First-principles data

* free-standing (101) slab of tetragonal (P42/nmc) HfO$_{2}$ with 6 cation layers, 3.6 × 3.6 × 5.2 Å cell setting, bare surfaces, 2 Hf replaced by Sc in the 2nd cation layer and 1 O removed from the slab per 45 Å² cell: PBEsol on r2SCAN+rVV10 geometries (remark: the same calculation in r2SCAN+rVV10 missed its lab check; the doped film is only metastable; includes the doped film's leaving its phase with the dopants in the middle) segregation energy from the film's middle (negative if favorable) 0.06 eV per Sc